PBE+D3(BJ) gives cuprite (cuprous oxide) (uniaxial strain ε = -0.75% along [001]) a lowest zone-center optical phonon frequency (negative if imaginary) of 62.88 cm⁻¹.

SevenNet-0 (machine-learned potential) predicts that SnGe<sub>9</sub> (space group R3m) has a lowest zone-center optical phonon frequency (negative if imaginary) of 23.00 cm⁻¹.